DFT results

Task: estimate the DFT (PBEsol) result for cubic NiSc (space group Pm-3m) (remark: not checked against measurements).
Answer: product of bulk resistivity and electron mean free path, ρ₀λ, for constant mean free path 7.12 ×10⁻¹⁶ Ω m²

Task: estimate the r2SCAN meta-GGA result for Heusler LiAg2In (space group Fm-3m) (remark: not checked against measurements).
Answer: product of bulk resistivity and electron mean free path, ρ₀λ, for constant mean free path 9.53 ×10⁻¹⁶ Ω m²

Task: estimate the HSE06 hybrid DFT result for hexagonal Al5Ba3 (space group P63/mmc) (r2SCAN structure).
Answer: ρλ along the a axis at constant λ 40.2 ×10⁻¹⁶ Ω m², ρλ along the c axis at constant λ 25.3 ×10⁻¹⁶ Ω m² and resistivity times electron mean free path (same λ for all states, from the directional mean of the conductivity) 33.6 ×10⁻¹⁶ Ω m²

Q: What does r2SCAN meta-GGA give for D022 Ni3V (space group I4/mmm) (r2SCAN structure)?
A: The ρλ along the a axis at constant λ is 12.4 ×10⁻¹⁶ Ω m², the ρλ along the c axis at constant λ is 11.4 ×10⁻¹⁶ Ω m² and the resistivity times electron mean free path (same λ for all states, from the directional mean of the conductivity) is 12.0 ×10⁻¹⁶ Ω m².

Q: What does LAK give for hexagonal AlMgY (space group P-62m) (r2SCAN structure)?
A: The ρλ along the a axis at constant λ is 115 ×10⁻¹⁶ Ω m², the ρλ along the c axis at constant λ is 41.2 ×10⁻¹⁶ Ω m² and the resistivity times electron mean free path (same λ for all states, from the directional mean of the conductivity) is 72.0 ×10⁻¹⁶ Ω m².

Task: estimate the r2SCAN with spin–orbit coupling result for Zr2Ni2In (space group P4/mbm) (r2SCAN structure).
Answer: ρλ along the a axis at constant λ 30.1 ×10⁻¹⁶ Ω m², ρλ along the c axis at constant λ 7.97 ×10⁻¹⁶ Ω m² and resistivity times electron mean free path (same λ for all states, from the directional mean of the conductivity) 15.6 ×10⁻¹⁶ Ω m²

Q: What does r2SCAN with spin–orbit coupling give for rhombohedral AuNi3Si6 (space group R-3m) (r2SCAN structure)?
A: The ρλ along the a axis at constant λ is 13.2 ×10⁻¹⁶ Ω m², the ρλ along the c axis at constant λ is 64.9 ×10⁻¹⁶ Ω m² and the resistivity times electron mean free path (same λ for all states, from the directional mean of the conductivity) is 18.0 ×10⁻¹⁶ Ω m².

Q: What does r2SCAN meta-GGA give for Li2AuBi (space group F-43m) (r2SCAN structure) (remark: the lattice has imaginary phonons at 295 K in one or more functionals)?
A: The product of bulk resistivity and electron mean free path, ρ₀λ, for constant mean free path is 39.1 ×10⁻¹⁶ Ω m².

Task: estimate the LAK result for tetragonal Hg2Na3 (space group P42/mnm) (r2SCAN structure).
Answer: ρλ along the a axis at constant λ 32.3 ×10⁻¹⁶ Ω m², ρλ along the c axis at constant λ 18.0 ×10⁻¹⁶ Ω m² and resistivity times electron mean free path (same λ for all states, from the directional mean of the conductivity) 25.6 ×10⁻¹⁶ Ω m²

Q: What does r2SCAN with spin–orbit coupling give for hexagonal Ga2Y (space group P6/mmm) (r2SCAN structure) (remark: the lattice has imaginary phonons at 295 K in one or more functionals)?
A: The ρλ along the a axis at constant λ is 14.5 ×10⁻¹⁶ Ω m², the ρλ along the c axis at constant λ is 18.8 ×10⁻¹⁶ Ω m² and the resistivity times electron mean free path (same λ for all states, from the directional mean of the conductivity) is 15.7 ×10⁻¹⁶ Ω m².

Task: estimate the r2SCAN with spin–orbit coupling result for orthorhombic GaPtSc (space group Pnma) (r2SCAN structure, axes b < a < c).
Answer: ρλ along the a axis at constant λ 10.1 ×10⁻¹⁶ Ω m², ρ₀λ product along b (constant mean free path approximation) 14.6 ×10⁻¹⁶ Ω m², ρλ along the c axis at constant λ 27.4 ×10⁻¹⁶ Ω m² and resistivity times electron mean free path (same λ for all states, from the directional mean of the conductivity) 14.7 ×10⁻¹⁶ Ω m²

Task: estimate the r2SCAN meta-GGA result for L12 Ag3Mg (space group Pm-3m) (remark: not checked against measurements).
Answer: product of bulk resistivity and electron mean free path, ρ₀λ, for constant mean free path 8.60 ×10⁻¹⁶ Ω m²